According to HSE06 on r2SCAN+rVV10 geometries, 2H-MoS2 (P63/mmc) with I on 2.08% of the S sites (7.7×10²⁰ cm⁻³) (bulk layered crystal, periodic array of neutral dopants, at the undoped r2SCAN+rVV10 lattice, no spin-orbit coupling) (remark: not checked against measurements; unreliable, as the coarse k-mesh may polarize the carriers falsely; its carriers are neither clearly free nor bound) has a difference in valence band edge energy between spin channels (minority minus majority) of 0.044 eV and an energy of the minority-spin conduction band edge relative to the majority-spin edge of 0.084 eV.
According to HSE06 on r2SCAN geometries, cubic SrTiO3 (Pm-3m) containing 2.1×10²¹ cm⁻³ substitutional Nb on Ti sites (12.5% site fraction) (regularly spaced neutral dopants, constrained to the pristine r2SCAN cell, no SO coupling) (remark: not checked against measurements; forms that distort the whole host were lower; unreliable, as the coarse k-mesh may polarize the carriers falsely) has a difference in valence band edge energy between spin channels (minority minus majority) of -0.012 eV and an energy of the minority-spin conduction band edge relative to the majority-spin edge of 0.043 eV.